DFT results

bare W(110), reaction [C4H9O3P]H* + HfCp2Me2 → [C4H9O3P]Hf(C5H5)2Me* + CH4 (HfCp2Me2 = bis(cyclopentadienyl)dimethylhafnium) at a full inhibitor layer of butylphosphonic acid (bound by BuPO3H2 → PC4H10O3* + ½ H2; 5.4 per nm²), less one molecule per cell,, 1.48 nm² cell; r2SCAN+rVV10 (remark: not checked against measurements; the reference layer relaxed to a lower form); transition-state energy relative to the separated reactants 1.39 eV; E(adsorbed products) − E(separated reactants) 0.93 eV; reaction energy to the fully separated products, referenced to the separated reactants 0.62 eV
bare Ru(0001), reaction Hf(NMe2)4 → C8H23HfN4* + H* (by C-H scission; Hf(NMe2)4 = tetrakis(dimethylamido)hafnium) at a full inhibitor layer of (dimethylamino)trimethylsilane (bound by SiMe3(NMe2) → SiC5H14N* + ½ H2; 1.9 per nm²), less one molecule per cell,, 1.57 nm² cell; rev-vdW-DF2//r2SCAN+rVV10 (remark: not checked against measurements; an unconfirmed saddle; the inhibitors move aside, over an unknown barrier); transition-state energy relative to the separated reactants -1.82 eV; shift of the transition-state energy by the inhibitor, inhibited less uninhibited surface, each at its best site 1.01 eV
amorphous SiO2 surface bearing 4.1 OH groups per nm², reaction O-[C3H9Si]* + Zr(NMe2)4 → O-Zr(NMe2)3* + [C3H9Si]NMe2 (Zr(NMe2)4 = tetrakis(dimethylamido)zirconium) at a full inhibitor layer of (dimethylamino)trimethylsilane (bound by SiMe3(NMe2) + H* → SiC3H9* + C2H7N; 2.8 per nm²), 1.45 nm² cell; rev-vdW-DF2//r2SCAN+rVV10 (remark: not checked against measurements; one patch of a glass that a learned potential made; the slab has a lower form); transition-state energy relative to the separated reactants 1.68 eV; activation energy from the adsorbed state 2.28 eV; E(adsorbed products) − E(separated reactants) 0.40 eV; reaction energy to the fully separated products, referenced to the separated reactants -0.52 eV
amorphous HfO2 surface bearing 6.7 OH groups per nm², reaction Ru(tmm)(CO)3 → Ru(tmm)(CO)2* + CO (Ru(tmm)(CO)3 = tricarbonyl(trimethylenemethane)ruthenium) at a full inhibitor layer of bis(dimethylamino)dimethylsilane (bound by SiMe2(NMe2)2 + H* → SiC4H12N* + C2H7N; 1.7 per nm²), 1.19 nm² cell; rev-vdW-DF2//r2SCAN+rVV10 (remark: not checked against measurements; one patch of a glass that a learned potential made); transition-state energy relative to the separated reactants 1.72 eV; activation energy from the adsorbed state 2.12 eV; shift of the transition-state energy by the inhibitor, inhibited less uninhibited surface, each at its best site 0.83 eV; E(adsorbed products) − E(separated reactants) 1.65 eV; reaction energy to the fully separated products, referenced to the separated reactants 1.72 eV
amorphous Al2O3 surface bearing 7.2 OH groups per nm², reaction O-H* + WF6 → O-WF5* + HF at a full inhibitor layer of bis(dimethylamino)dimethylsilane (bound by SiMe2(NMe2)2 + H* → SiC4H12N* + C2H7N; 1.8 per nm²), less one molecule per cell,, 1.11 nm² cell; r2SCAN+rVV10 (remark: not checked against measurements; one patch of a glass that a learned potential made; the slab has a lower form); transition-state energy relative to the separated reactants -0.34 eV; activation energy from the adsorbed state 0.75 eV; shift of the transition-state energy by the inhibitor, inhibited less uninhibited surface, each at its best site 0.38 eV
amorphous Si3N4 with 4.3 NH2 and 4.3 NH per nm², reaction Ru(tmm)(CO)3 → Ru(tmm)(CO)2* + CO (Ru(tmm)(CO)3 = tricarbonyl(trimethylenemethane)ruthenium) at a full inhibitor layer of methanesulfonic acid (bound by MeSO3H + NH2* → CH3SO3* + NH3; 3.4 per nm²), less one molecule per cell,, 1.16 nm² cell; HSE06-D3(BJ)//r2SCAN+rVV10 (remark: not checked against measurements; an unconfirmed saddle; its edge-sharing tetrahedra may be unusually reactive; one patch of a glass that a learned potential made; the slab has a lower form); transition-state energy relative to the separated reactants 1.26 eV; activation energy from the adsorbed state 1.97 eV; shift of the transition-state energy by the inhibitor, inhibited less uninhibited surface, each at its best site 0.42 eV